First-principles data

Calculations on Sn on Sb's site in Al2SbAs [P-4m2] (an ordered alloy) with HSE yield a nearest-neighbour distance dNN of Sn (neighbour: Al), charge +1 of 2.62 angstrom, an off-center displacement of Sn (charge state +1) of 0.22 angstrom, a nearest-neighbour distance dNN of Sn (neighbour: Al), charge 0 of 2.60 angstrom and an off-center displacement of Sn (charge state 0) of 0.10 angstrom.
Calculations on the point defect Te_O in α-Al2O3 [R-3c] (net spin 0 μB at charge +4 and 1 μB at charge +3) with HSE (remark: it has rearranged away from the named sites; one charge is never the lowest (negative U); an unsure charge correction) yield a ΔQ (+4/+3) of 2.94 amu^½ Å and a ΔR_max between charge states +4 and +3 of 0.23 angstrom.
Calculations on a surface Hf atom (bonded to 6 O, and to N of the adsorbate; 1.4 Å below the adsorbate-free surface's top heavy atom; one of 2 alike) beside reacted W(NtBu)2(NMe2)2 (turned into C12H31N4OW (with OH from the slab, on Hf and O)) on hydroxylated monoclinic HfO2(-111), with 2.3 terminal OH and 2.3 bridging OH per nm² (coverage 0.57 per nm²) with HSE06 ΔSCF on r2SCAN+rVV10 geometries (remark: its lab check passed, but had no case like this; other products may be lower; less sure for a transition metal in a compound) yield a Hf 4f7/2 relative binding energy (substrate line set to zero) of 0.07 eV.
With r2SCAN on r2SCAN+rVV10 geometries, we obtain for an N atom (in C12H33N4Zr; bonded to H, 2 C and Zr; donating an H bond to O) of reacted Zr(NEtMe)4 (turned into C12H33N4Zr (with H from the slab, on O)) on OH/NH-terminated β-Si3N4(0001) with 6.0 OH nm⁻² and 6.0 NH nm⁻² (coverage 0.67 per nm²) (remark: the surface is metastable, as it has a lower form; other products may be lower) a ground-state Bader charge of N of -1.21 e, an atoms-in-molecules (AIM) charge on N with the core vacancy present and its charge counted of -1.22 e and a Bader electrons gained by the adsorbate upon core-hole creation (overestimates the charge transfer) of 0.08.
With DFT-LDA, we obtain for a superlattice of alternating (100) layers of anatase TiO2 and GeO2 (2 and 2 cation planes in turn, stress-free, space group Pmna, the ideal anatase cell's axes, single domain at 0 K and fixed strain) (remark: the same calculation in r2SCAN+rVV10 missed its lab check) a k value normal to the layers between fields of ±1 MV/cm of 20.1, an induced polarization P_ind (1 MV/cm, E ⊥ layers) of 1.69 μC/cm² and a dielectric energy density under a field of 1 MV/cm applied normal to the layers of 0.84 J/cm³.
With DD-PBE0 on HSE06 geometries, we obtain for the point defect Tc_Ti in tetragonal SrTiO3 (charge -1, spin 1, about C2h symmetry, nucleus: Ti with 6 O at 1.92 to 1.99 Å, 3.9 Å from the atom with the most spin, mean of 2 alike) (remark: not checked against measurements; some of the distortion may be the host's own; the sign means little, as η is near 1) a ⁴⁷Ti QCC of 2.30 MHz.
Calculations on O_i–O_i in HfZrO4 [Pc] (polar orthorhombic phase, Hf and Zr in alternate (001) planes, charge +2, at a 3-fold site of O, C1 symmetry, atom: the O with the shortest nearest-neighbour distance of the defect's 3, with 1 O, 2 Hf and 2 Zr as neighbours) with r²SCAN (remark: the structure may be metastable in r2SCAN) yield an on-site force constant along the stiffest axis (all other atoms fixed) of 32.4 eV/Å², a middle eigenvalue of the on-site force-constant matrix with all other atoms held fixed of 13.5 eV/Å² and a smallest eigenvalue of the on-site force-constant matrix with all other atoms held fixed of 5.26 eV/Å².
With DD-PBE0 on HSE06 geometries, we obtain for the point defect Be_i in Si (charge +1, spin 1/2, about D3d symmetry, nucleus: Si with 4 Si at 2.35 to 2.36 Å, 5.24 Å from the atom with the most spin, mean of 12 alike) (remark: the isotropic part lacks core polarization) a Si-29 contact hyperfine constant of -4.12 MHz and an A_dip(²⁹Si) (A∥ = A_iso + 2A_dip) of -0.62 MHz.
With HSE06-D3(BJ)//r2SCAN+rVV10, we obtain for the etch step (*Ge)2(*GeH)Ge(OH) + HF(g) + HF(g) → (*Ge)2(*GeH)GeF + HF(g) + H2O(g) (HF replacing OH, with a second HF as the proton's relay) on Ge(100)-(2×1), with one OH and one H on each dimer, and every OH on the same side of the row (at the Ge that starts bonded to O at 1.80, Ge at 2.44, Ge at 2.45 and Ge at 2.52 Å, whose 1.80 Å bond breaks, 1.28 nm² cell) (remark: r2SCAN+rVV10 missed its lab check on barriers) an E(TS) − E(adsorbed reactants) of 0.71 eV, a barrier height relative to the separated reactants of -0.83 eV, a reverse activation barrier with respect to the adsorbed final state of 0.31 eV and an effective barrier (largest energy rise from an earlier to a later state along the pathway, including desorption) of 1.32 eV.
With HSE, we obtain for Mn on Hf's site in HfSiO4 [I41/amd] (charge -1, spin 2, about C2v symmetry, nucleus: O with 1 Si at 1.60 Å and 1 Hf at 2.01 Å, 2.58 Å from the atom with the most spin, mean of 2 alike) an atomic p spin population ρp (PAW sphere) of 0.016 electrons.
Calculations on an ordered monolayer of the thiol C7H8S (R-SH → RS* + H*, R = benzyl, H* on a surface anion) on unmodified AlN (10-10) surface (3.24 molecules per nm², 1 per cell) with rev-vdW-DF2 (remark: this kind of calculation missed its lab check) yield a coating thickness t (highest atom of the surface before coating to highest atom of the monolayer, H ignored) of 6.3 angstrom.
With r²SCAN, we obtain for polar orthorhombic (Pca21) Hf0.5Zr0.5O2 with Y on 6.25% of the cation sites and W on 3.12% of the cation sites (stress-free, one quasi-random Zr15Hf14Y2WO64 cell, uniform polarization reversal with the polar and spacer layers swapping roles) (remark: the same calculation in r2SCAN+rVV10 missed its lab check; real films switch at far lower fields) a theoretical intrinsic coercivity from the steepest slope of the polarization-reversal path, forward of 9.9 MV/cm and an ideal coercive field from the steepest point of the switching energy profile, backward of 10.3 MV/cm.
Calculations on a Ge vacancy near the interface of SiO2 on Ge(001) (0.8 Å into the Ge from interface 1, at a site bonded to 2 Ge + 2 O) with HSE (remark: one site in one model) yield an integrated spin density in charge state +1 of 1 μ_B, a shortest distance between neighboring atoms across the vacancy, O-Ge, charge state +1 of 1.85 angstrom and a peak single-atom spin from Hirshfeld population analysis, on Ge, in the +1 charge state of 0.41 μ_B.
Calculations on an O atom (in C5H5MgO3; bonded to C and O; one of 2 alike) of the adsorbed product of the step O-Mg(C5H5)* + O3 → O-Mg(C5H5O3)* (earlier: MgCp2 binds at O-H and loses Cp as CpH) on hydroxylated (111) surface of MgO with a bridging OH coverage of 13.1 nm⁻² (coverage 1.09 per nm²) with PBEsol ΔSCF on r2SCAN+rVV10 geometries (remark: not checked against measurements; the product may have lower forms; less sure, as electrons probably drifted into a level that the hole pulls down) yield a ΔBE(O 1s) vs. O bonded to O in O3(g) of -5.55 eV.
With TASK on r2SCAN geometries, we obtain for c-Ge (Fd-3m) at a substitutional Mn doping level of 6.8×10²⁰ cm⁻³ (atomic fraction 1.56%) (periodic array of neutral dopants, at the undoped r2SCAN lattice, no spin-orbit coupling, conduction band edge taken at L) (remark: not checked against measurements; its carriers are neither clearly free nor bound) a M_tot per dopant of 3.26 μ_B, a local spin moment m_Mn of 4.02 μ_B and a magnetic moment on the neighbours of Mn of -0.47 μ_B.
With HSE, we obtain for C_O–W_In in bixbyite In2O3 (in its lowest form at each charge) (remark: an unsure charge correction; not checked against measurements) a relaxation volume for q = +3, EF at the VBM of 4.3 Å3 and a relaxation volume for q = +3, EF at the CBM of 22.1 Å3.